DFT results

With HISS, we obtain for a Si dangling bond (backed by three Si, a centre of the Pb family) with Sb in place of the Si near the interface of SiO2 on Si0.75Ge0.25(110) strained to the silicon lattice (Si0.75Ge0.25 side of interface 2, d = 0.8 Å) (remark: one site in one model; shallow levels aren't counted) an equilibrium defect charge state across the full band gap of Si0.75Ge0.25 of 0.00 e.